At the DFT-r2SCAN level, trigonal CsInBiH (P3m1, #156) (remark: doubtful: the gap is so narrow that the bands may be inverted) shows a hole effective mass (harmonic mean over directions) of 0.059 m_0.
According to DFT-r2SCAN, monoclinic ordered LiBa0.5Ca0.5Sb0.5As0.5 (C2/m, #12) has a hole effective mass (harmonic mean over directions) of 0.221 m_0, a highest Gamma-point phonon wavenumber of the calculated cell of 397.1 cm⁻¹ and a ΔH_mix relative to Li2BaCaAs2 (P-3m1) and Li2BaCaSb2 (P-3m1) of 15.07 meV per atom.
At the mBEEF level, trigonal Sr2MgS3 (P-3m1, #164) shows a hole effective mass (harmonic mean over directions) of 0.619 m_0.
According to DFT-PBEsol, monoclinic ordered Mg0.25Zn0.25Cd0.5S0.25Te0.75 (Pm, #6) has a hole effective mass (harmonic mean over directions) of 0.224 m_0, a Hill shear modulus of 16.03 GPa, a VRH Young's modulus of 42.96 GPa, a highest Gamma-point phonon wavenumber of the calculated cell of 316.5 cm⁻¹, a ΔH_mix relative to MgZn3STe3 (Pm) and MgCd3STe3 (Pm) of 3.492 meV per atom and a polycrystalline Poisson's ratio ν (Hill average) of 0.340.
According to GLLB-SC, trigonal Ba3Se2Te (P-3m1, #164) has a hole effective mass (harmonic mean over directions) of 0.621 m_0.
According to DFT-r2SCAN, orthorhombic Li4Mg2Cd2BiSb3 (Fmm2, #42) has a hole effective mass (harmonic mean over directions) of 0.181 m_0, a highest Gamma-point phonon wavenumber of the calculated cell of 318.3 cm⁻¹ and a ΔH_mix relative to Li2MgCdBi2 (P-4m2) and Li2MgCdSb2 (P-4m2) of 1.375 meV per atom.
According to TM, tetragonal NaIn2SbTe2 (I-4m2, #119) has a hole effective mass (harmonic mean over directions) of 0.272 m_0.
According to DFT-r2SCAN, orthorhombic BeGePAs (I212121, #24) has a hole effective mass (harmonic mean over directions) of 0.240 m_0, a Hill shear modulus of 63.87 GPa, a VRH Young's modulus of 152.8 GPa, a polycrystalline Poisson's ratio ν (Hill average) of 0.196 and a vL (polycrystal) of 6.356 km/s.
According to WC, tetragonal ordered Li3Sb0.5As0.5 (P4/nmm, #129) (2:2 superlattice) has a hole effective mass (harmonic mean over directions) of 0.314 m_0.
According to DFT-r2SCAN, monoclinic Ge3STe2 (Cm, #8) has a hole effective mass (harmonic mean over directions) of 0.257 m_0.
According to LAK, TlAsTe2 (R3m) (remark: doubtful: the gap is so narrow that the bands may be inverted) has a hole effective mass (harmonic mean over directions) of 0.278 m_0.
At the DFT (LDA) level, monoclinic NaAlP2Se6 (C2, #5) shows a hole effective mass (harmonic mean over directions) of 1.076 m_0.
According to DFT-r2SCAN, AlScIn2N4 (Cm) (remark: doubtful) has a hole effective mass (harmonic mean over directions) of 0.698 m_0.
At the DFT-r2SCAN level, rhombohedral Ba3TiS4O (R3m, #160) (remark: doubtful) shows a hole effective mass (harmonic mean over directions) of 1.418 m_0.
At the mBJ level, monoclinic ordered In0.75Al0.25As0.75Sb0.25 (Pm, #6) shows a hole effective mass (harmonic mean over directions) of 0.131 m_0.
According to DFT (LDA), tetragonal Tl2CdF4 (I4/mmm, #139) (remark: doubtful) has a hole effective mass (harmonic mean over directions) of 1.438 m_0.
At the DFT-r2SCAN level, tetragonal HfZrN2O (I4mm, #107) (remark: doubtful) shows a hole effective mass (harmonic mean over directions) of 0.600 m_0.
At the MS2 level, hexagonal KRbS (P63/mmc, #194) shows a hole effective mass (harmonic mean over directions) of 0.845 m_0.
At the DFT-r2SCAN level, rhombohedral InGa5ScP7 (R3m, #160) shows a hole effective mass (harmonic mean over directions) of 0.396 m_0.
At the DFT-r2SCAN level, RbCdCl3 (P63/mmc) (remark: doubtful) shows a hole effective mass (harmonic mean over directions) of 1.236 m_0.
According to r²SCAN+rVV10, monoclinic ordered SiS0.5Te1.5 (Cm, #8) has a hole effective mass (harmonic mean over directions) of 1.285 m_0.
At the DFT (LDA) level, ScInN2 (P4/nmm) (remark: doubtful: the gap is so narrow that the bands may be inverted) shows a hole effective mass (harmonic mean over directions) of 0.477 m_0.
According to vdW-DF3-opt1, CdZn3S2Se2 (Amm2) has a hole effective mass (harmonic mean over directions) of 0.285 m_0.
According to SG4, orthorhombic MgGa2O4 (magnesium gallate) (Cmcm, #63) (remark: doubtful) has a hole effective mass (harmonic mean over directions) of 1.548 m_0.